Q: What does hybrid DFT (HSE06) give for GaTiO$_{3}$ (space group R3c, rhombohedral)?
A: The net magnetization is 0.2 μB/atom.

Q: What does DFT (PBEsol) give for monoclinic lanthanum manganese tin oxide La2MnSnO6 (space group C2/m, no. 12) (+1% axial strain in the [100] direction)?
A: The net magnetization is 0.5 μB/atom.

Experiment gives Fe0.5Ni0.5 (alloy, Fm-3m) a saturation moment per atom of 1.56 μB (single crystal, 300 K, disordered, volume magnetization).
Q: What does DFT (PBEsol) give for NiFe (space group R$\bar{3}$m, rhombohedral)?
A: The net magnetization is 1.6 μB/atom.

Task: estimate the PBE+U result for CdCl2-type CoCl$_{2}$.
Answer: net magnetization 1.0 μB/atom

Q: What does DFT (r2SCAN) give for Ca3Cr2O6 (space group I4/mmm)?
A: The net magnetization is 0.0 μB/atom.

Task: estimate the DFT (r2SCAN) result for Co2Te3O8 (space group C2/c).
Answer: net magnetization 0.0 μB/atom

Task: estimate the DFT (PBE) result for Mn2OTe (space group P3m1).
Answer: net magnetization 2.1 μB/atom

Task: estimate the WC result for CoFe$_{5}$B$_{6}$ (space group Amm2, orthorhombic) (+2.4% biaxial strain parallel to (100)).
Answer: net magnetization 0.7 μB/atom